Sn2SiGe2 [Imm2] was studied in LDA (remark: doubtful: it includes the strain energy of another functional's geometry), where its mixing energy relative to Sn2Si3 and Sn2Ge3 in the Imm2 structure equals 1.411 meV/atom.